- hafnium diboride (P6/mmm, no. 191), Ni$_\text{Hf}$, chemical potentials bounded by the elemental phases or spontaneous vacancy formation, competing compounds not considered: RPBE on r2SCAN geometries (remark: not checked against measurements; may not be converged with the cell's size) heat of solution of bulk nickel at the Hf-rich limit 4.05 eV, heat of solution of bulk nickel at the B-rich limit 1.12 eV
- Ru atom inserted into amorphous Ge$_{2}$As$_{3}$Se$_{5}$, charge state 0, averaged over the lowest-energy site in each cell: r2SCAN meta-GGA (remark: not checked against measurements; a learned potential made the glass; the guest binds to a flaw of the glass in some cells; the glass settled further in some cells) incorporation energy with respect to bulk Ru -0.01 eV, solution energy relative to an isolated Ru atom -6.28 eV
- niobium nitride (P$\bar{6}$m2, no. 187), Be$_\text{N}$: PBEsol on r2SCAN geometries (remark: not checked against measurements) Be impurity formation energy, referenced to bulk Be and N$_{2}$ 5.94 eV
- titanium disilicide (Cmcm, no. 63), Co$_\text{i}$: optB86b-vdW on r2SCAN geometries (remark: not checked against measurements) E$_{sol}$(Co) vs. bulk Co -0.35 eV
- N6 Ta5 (P6$_{3}$/mcm, no. 193), Ti$_\text{Ta}$, lowest-energy inequivalent site: optB86b-vdW on r2SCAN geometries (remark: not checked against measurements) solution energy of Ti relative to bulk Ti and bulk Ta -1.71 eV
- titanium silicon carbide (P6$_{3}$/mmc, no. 194), Hf$_\text{Ti}$, lowest-energy inequivalent site: r2SCAN meta-GGA (remark: not checked against measurements) solution energy of Hf relative to bulk Hf and bulk Ti 0.23 eV
- niobium disilicide (P6$_{2}$22, no. 180), Ir$_\text{Nb}$, chemical potentials bounded by the elemental phases or spontaneous vacancy formation, competing compounds not considered: r2SCAN meta-GGA (remark: not checked against measurements) heat of solution of bulk iridium at the Nb-rich limit 1.31 eV, heat of solution of bulk iridium at the Si-rich limit -0.30 eV
- palladium silicide (P$\bar{6}$2m, no. 189), Bi$_\text{Pd}$, lowest-energy inequivalent site: r2SCAN meta-GGA (remark: not checked against measurements) solution energy of Bi relative to bulk Bi and bulk Pd 2.43 eV
- Pd atom inserted into amorphous Ru$_{70}$Ta$_{30}$, seeded in the largest open-volume sites and relaxed, site-averaged: r2SCAN meta-GGA (remark: not checked against measurements; a learned potential made the glass) incorporation energy with respect to bulk Pd 0.25 eV
- NiSi2 (Fm-3m), Al on Si's site: RPBE on r2SCAN geometries (remark: not checked against measurements) solution energy of Al relative to bulk Al and bulk Si -0.73 eV
- TiN (Fm-3m), Cd on Ti's site, rich limits set by the pure elements or spontaneous vacancies, ignoring other compounds: r2SCAN meta-GGA (remark: not checked against measurements) heat of solution of bulk cadmium at the Ti-rich limit 5.18 eV, heat of solution of bulk cadmium at the N-rich limit 2.97 eV
- Rh atom inserted into amorphous Sc$_{2}$O$_{3}$, charge state +3, E$_{F}$ at midgap, averaged over the lowest-energy site of each cell: r2SCAN meta-GGA (remark: not checked against measurements; a learned potential made the glass) incorporation energy with respect to bulk Rh 2.91 eV, solution energy relative to an isolated Rh atom -2.49 eV
- Ta2AlC (P63/mmc), Ag on Ta's site: RPBE on r2SCAN geometries (remark: not checked against measurements) solution energy of Ag relative to bulk Ag and bulk Ta 3.00 eV
- molybdenum disilicide (I4/mmm, no. 139), one P atom captured by the Si monovacancy, P with 5 Mo and 9 Si neighbors, incl. vacancy formation, μ_P from PH$_{3}$ with H$_{2}$ released, μ_Si from pure Si: r2SCAN meta-GGA (remark: not checked against measurements; vacancy energies converge slowly with the cell's size in this crystal) energy of solution ΔE$_{sol}$ (ZPE not included) 0.31 eV, heat of solution with zero-point correction 0.12 eV
- nickel monosilicide (Pnma, no. 62), one Br atom captured by the Ni monovacancy, Br with 5 Ni and 3 Si neighbors, one Si leaving its site to form the antisite Si_Ni, incl. vacancy formation, μ_Br from HBr consumed and H$_{2}$ released, μ_Ni from pure Ni: RPBE on rescaled r2SCAN geometries (remark: not checked against measurements) energy of solution ΔE$_{sol}$ (ZPE not included) 5.92 eV, solution energy with zero-point vibrational energy (ZPVE) evaluated at the r2SCAN level 5.92 eV
- purple plague (Fm$\bar{3}$m, no. 225), Fe$_\text{Al}$: RPBE on r2SCAN geometries (remark: not checked against measurements) solution energy of Fe relative to bulk Fe and bulk Al 1.48 eV